| Formula | Symmetry | Case | Method | Average nearest-neighbor distance [Å] | Separation of the film's two opposite outermost atomic planes [Å] | Smallest interatomic separation [Å] |
|---|---|---|---|---|---|---|
| Al5Ti | C2/m | (010) surface plane, 12.8 Å thin film | r²SCAN | 2.716 | 11.01 | 2.669 |
| Ag3Pd5 | Fmmm | (110) surface plane, 4.5 Å thin film | r²SCAN | 2.734 | 2.611 | 2.693 |